Calculated properties

formula	space group	system	method	remark	result	experiment
tetragonal As1 Cs2 Mg2 Sb1	P4mm, tetragonal	-	DFT-PBEsol	-	elastic stiffness c13 11.48 GPa; elastic stiffness c33 25.38 GPa; elastic stiffness c44 9.97 GPa; νH 0.213; polycrystalline longitudinal elastic wave velocity vl 3.009 km s⁻¹; S-wave velocity of the polycrystalline material 1.817 km s⁻¹	-
orthorhombic Ca1 S1 Se1 Zn1	Pmm2, orthorhombic	-	PET-OMat-S (machine-learned potential)	-	arithmetic mean of the Voigt and Reuss shear moduli 7.15 GPa; isotropic Young's modulus in the Voigt–Reuss–Hill (VRH) scheme 20.38 GPa; νH 0.425; polycrystalline longitudinal elastic wave velocity vl 4.081 km s⁻¹; S-wave velocity of the polycrystalline material 1.473 km s⁻¹; ΘD (elastic) 165.5 K	-
Li3Sb	Fm-3m	-	DFT-HSE06	-	computed bandgap 1.2 eV	band gap = 1.25 eV (β)
tetragonal Ge1 Lu1 Te1	P4/nmm, tetragonal	-	PET-MAD-S 1.6 (machine-learned potential)	-	lowest optical phonon frequency at Γ (imaginary shown as negative) 63.49 1/cm	-
monoclinic Be1 Cd1 Se4 Zn2	Cm, monoclinic	-	mBJ	-	me* 0.21 mₑ	-
hexagonal Hf2 O1 Si1	P6₃/mmc, hexagonal	-	MS2	-	D(E) averaged from about 0.2 eV below to about 0.2 eV above EF 0.268 states/eV per atom	-
HfZr2Ti3N6	C2/m	-	DFT-r2SCAN	-	E_form -1.9 eV atom⁻¹	-
monoclinic As2 Nb3 P2 Ta1	Cm, monoclinic	-3.6% biaxial strain in the (001) plane	N12	without LO-TO splitting	maximum zone-center phonon frequency (no LO-TO splitting) 450 1/cm	-
tetragonal C3 Nb1 V1 W1	I4mm, tetragonal	+0.5% uniaxial strain along [100]	PBEsol+DMFT	-	highest long-lived on-site d-electron moment in the paramagnetic (PM) phase 0.280 Bohr magnetons; largest instantaneous d-shell moment m_inst 1.805 Bohr magnetons; mass enhancement m*/m 1.195	-
tetragonal ordered Mg₀.₄Zn₀.₆O	I-4m2, tetragonal	at 1.5 GPa	DFT-PBEsol	-	lowest optical phonon frequency at Γ (imaginary shown as negative) 75.06 1/cm; average κL at 300 K 27.48 W/(m·K); lattice contribution to the thermal conductivity normal to the c axis at 300 K 32.12 W/(m·K); isotropic average of the lattice thermal conductivity tensor at 300 K in the absence of isotopic disorder 29.49 W/(m·K)	-
Pb3SnS4	C2/m	+1.5% biaxial strain in the (001) plane	DFT-r2SCAN	-	average volume per atom 27 A^3/atom	-
hexagonal H1 I2 Pr1	P6₃/mmc, hexagonal	-	HSE06+D3(BJ)	-	net magnetization 0.5 Bohr magnetons per atom	-
rhombohedral graphite (C)	R-3m	-	r2SCAN+rVV10	-	a-axis length 2.455 angstrom; unit-cell edge length c 10.03 angstrom; ρ_calc 2.286 g/cm³; average nearest-neighbor distance 1.418 angstrom; shortest C–neighbor distance in the first coordination shell 1.418 angstrom; distance from C to its farthest first-shell neighbor 1.418 angstrom	a = 2.461, c = 10.061 Å (graphite β, rhombohedral, hexagonal axes); C (hexagonal diamond, P63/mmc): density = 3.51 g/cm³ (theoretical density)
hexagonal ordered Mg₀.₇₅Cd₀.₂₅B₂	P6/mmm, hexagonal	-	DFT (LDA)	-	D(E) averaged from about 0.4 eV below to about 0.4 eV above EF 0.216 states/eV per atom	-
orthorhombic Al4 Pt1 Ru3	Pmmm, orthorhombic	-	DFT-r2SCAN	-	E_form -0.9 eV atom⁻¹	-
monoclinic As2 Ba1 Ge1 O8	C2/m, monoclinic	-3% biaxial strain in the (001) plane, other dimensions held	evGW@r2SCAN	-	computed bandgap 7.0 eV	-
K2HfTeO6	Fm-3m	-1.2% uniaxial strain along [001]	B3PW91	-	computed bandgap 4.6 eV	-
orthorhombic Cd1 Mg1 O4 Zn2	Pmm2, orthorhombic	-	DFT-PBEsol	-	ΘD (elastic) 357.3 K	-
tetragonal Al1 B2 N2 P1	I-4m2, tetragonal	+3% uniaxial strain along [001], other dimensions held	MS2	-	ΔE vs. the undeformed cell 10.35 meV/atom; uniaxial stress (tension positive) 12.10 GPa	-
tetragonal Mg1 Sc2 Ti1	P4/mmm, tetragonal	-	vdW-DF3-opt2	without LO-TO splitting	maximum zone-center phonon frequency (no LO-TO splitting) 258 1/cm	-
chalcopyrite CuBSe2	I-42d	-4.5% biaxial strain in the (100) plane	DFT-HSE06	-	unit-cell edge length c 9.148 angstrom; ρ_calc 5.966 g/cm³; average nearest-neighbor distance 2.127 angstrom; shortest Se–neighbor distance in the first coordination shell 2.033 angstrom; distance from Se to its farthest first-shell neighbor 2.063 angstrom; out-of-plane strain ε⊥ for the (100) orientation 4.417 %	-
tetragonal K1 O4 Rb2 Tc1	I-4, tetragonal	-	DFT-r2SCAN	without LO-TO splitting	maximum zone-center phonon frequency (no LO-TO splitting) 802 1/cm	-
kesterite Cu₂ZnGeTe₄	-	+1% uniaxial strain along [100]	HISS+SOC	-	average volume per atom 27 A^3/atom	-
orthorhombic K2 Mg1 Na2 P4 Zn3	Fmm2, orthorhombic	+3% uniaxial strain along [100]	r2SCAN+D3(BJ)-ATM	-	average volume per atom 21 A^3/atom	-